Computed values

formula & system & method & remark & result \\
\hline
freestanding HfO$_{2}$ membrane with (001) faces and 6 cation layers, derived from the antipolar orthorhombic Pbca polymorph & orientation referred to a 10.0 Å × 5.2 Å × 5.0 Å cell, in-plane strain ε$_{xx}$ = ε$_{yy}$ = +1.5%, uncovered faces & one-shot HSE06 on r2SCAN+rVV10 orbitals and geometries & not checked against measurements; the k-mesh can miss a band edge & electron affinity (from the bulk band edge, mean of both faces) 2.13 eV \\
free-standing (011) slab of polar orthorhombic (Pca21) Hf$_{0.5}$Zr$_{0.5}$O$_{2}$ with 10 cation layers & polarization along the c axis, alternating Hf/Zr layers, bare surfaces & r2SCAN+rVV10 & not checked against measurements; it may have no barrier to the lower form; only metastable; the k-mesh can miss a band edge & electron affinity (from the bulk band edge, polarization's positive face) 0.70 eV; electron affinity (from the bulk band edge, polarization's negative face) 3.16 eV \\
unsupported 6-cation-layer ZrO$_{2}$ (100) slab cleaved from the monoclinic P21/c phase & surface loading of 2 NH$_{3}$ for every 28 Å² of each face & HSE06 on r2SCAN+rVV10 geometries & not checked against measurements; the lowest empty level may be a vacuum state; sensitive to the arrangement of H; the k-mesh can miss a band edge & electron affinity (mean of both faces) 0.58 eV; calculated band gap (counting any surface states) 4.62 eV \\
freestanding rutile-type SnO$_{2}$ (P42/mnm) nanosheet with (100) faces and a thickness of 6 cation layers & 2×1 cell, with 1 × (O replaced by 2 F) on each face per 30 Å² cell & one-shot HSE06 on r2SCAN+rVV10 orbitals and geometries & not checked against measurements; a one-shot gap may be too wide; the k-mesh can miss a band edge & electron affinity (from the bulk band edge, mean of both faces) 7.10 eV \\
freestanding (010)-oriented brookite (Pbca) TiO$_{2}$ film 7 cation layers thick & indices based on a 9.2 × 5.4 × 5.1 Å unit cell, bare surfaces & one-shot HSE06 on r2SCAN+rVV10 orbitals and geometries & not checked against measurements; one-shot gaps come out too wide in this compound; the k-mesh can miss a band edge & electron affinity (mean of both faces) 3.71 eV; calculated band gap (counting any surface states) 4.53 eV \\